Calculated properties

MgNi2O4 [Imma] was studied in r2SCAN+U, where its formation enthalpy equals -1.60 eV atom⁻¹. Within r2SCAN+U, orthorhombic Li₂NiO₂ is found to have a formation enthalpy of -1.66 eV atom⁻¹. Within r2SCAN, orthorhombic Nb₄Fe₅Ge₃ [Amm2] is found to have a formation enthalpy of -0.25 eV atom⁻¹. Within r2SCAN+rVV10, PtHfTeSe6 [P21/m] is found to have a formation enthalpy of -0.65 eV atom⁻¹. Within r2SCAN, orthorhombic YPtGe [Pmmn] is found to have a formation enthalpy of -1.24 eV atom⁻¹. orthorhombic MnTcO₄ [Cmmm] was studied in r2SCAN, where its formation enthalpy equals -1.82 eV atom⁻¹. Within r2SCAN, orthorhombic WMo₂B₂ [Cmmm] is found to have a formation enthalpy of -0.37 eV atom⁻¹. Within r2SCAN, orthorhombic Hf₂SiN₄ [Pmma] is found to have a formation enthalpy of -1.63 eV atom⁻¹. Within r2SCAN+rVV10, trigonal Cu₇Ga₄Sb₈ [P3] (non-spin-polarized) is found to have a formation enthalpy of -0.01 eV atom⁻¹. Within r2SCAN+rVV10, tetragonal In₂GeTe₄ [I4̄] is found to have a formation enthalpy of -0.22 eV atom⁻¹. orthorhombic Sn₂O [C222] was studied in r2SCAN+rVV10, where its formation enthalpy equals -0.79 eV atom⁻¹. Within r2SCAN, BaGa3SbO5 [P1] is found to have a formation enthalpy of -2.02 eV atom⁻¹. Within r2SCAN, cubic PdSn [P2₁3] (non-spin-polarized) is found to have a formation enthalpy of -0.36 eV atom⁻¹. trigonal ordered In₀.₅Ga₂.₅N₂ [P3m1] was studied in r2SCAN, where its formation enthalpy equals -0.50 eV atom⁻¹. Within r2SCAN+rVV10, monoclinic Sn₃S₄ [C2/m] is found to have a formation enthalpy of -0.43 eV atom⁻¹. Within r2SCAN, In3Al2N5 [P3] is found to have a formation enthalpy of -0.64 eV atom⁻¹.